First-principles data

DFT-PBE run on GaBP2 (R3m) finished: conduction-band effective mass = 0.33 m0
DFT-PBE run on BaCoCuO5Y (P4mm, no. 99), +3% uniaxial strain along [100], other dimensions held (remark: doubtful) finished: spin polarization near the Fermi level = -48.11 %
RPBE run on cubic strontium cobaltite, -0.5% biaxial strain in the (001) plane finished: density of states within about 0.2 eV of the Fermi energy = 0.693 states/eV per atom, spin polarization near the Fermi level = -75.57 %, largest local magnetic moment (spin contribution) = 1.753 Bohr magnetons [measured: unstrained SrCoO3 (cubic perovskite, Pm-3m): ordered moment 2.1 μB (polycrystal, for Co, electrochemical synthesis)]
DFT-PBE run on L12 Fe3Ni finished: density of states within about 0.2 eV of the Fermi energy = 1.339 states/eV per atom, Fermi velocity averaged over the Fermi surface = 2.717 10⁵ m/s, spin polarization near the Fermi level = 2.73 %, largest local magnetic moment (spin contribution) = 2.040 Bohr magnetons